C49 HfGe2 / MS2 (remark: doubtful: it includes the strain energy of another functional's geometry) / E_form: -0.57 eV/atom
PtTiSe3Te (space group No. 8) / PET-OMAD-S (machine-learned potential) (remark: doubtful: it includes the strain energy of another functional's geometry) / E_form: -0.68 eV/atom